Simulation summary

Crystal & Case & Theory & Remark & k$_{B}$ T² d ln k/dT for the reaction from the adsorbed state at 250 °C [eV] & log10 of the forward rate constant from the adsorbed state (s⁻¹) at 250 °C & log k$_{b}$ (base 10, backward reaction, s⁻¹) at 250 °C & log10 of the reactive uptake coefficient at 250 °C \\
\hline
methyl-functionalized amorphous SiO$_{2}$ (model of SiOCH) with 2.8 Si-CH$_{3}$/nm² and 1.4 OH/nm² & reaction CHO2* + H2 → HCOOH + H* at a full inhibitor layer of HCOOH (bound by HCOOH + OH* → CHO2* + H2O; 1.4 per nm²), in-plane cell area 1.45 nm², pressure of the gas 10 Pa & transition-state theory on HSE06-D3(BJ)//r2SCAN+rVV10 & r2SCAN+rVV10 missed its lab check on layers' densities and losses; one patch of a glass that a learned potential made; the slab may have a lower form & 1.82 & -8.5 & 1.3 & -20.4 \\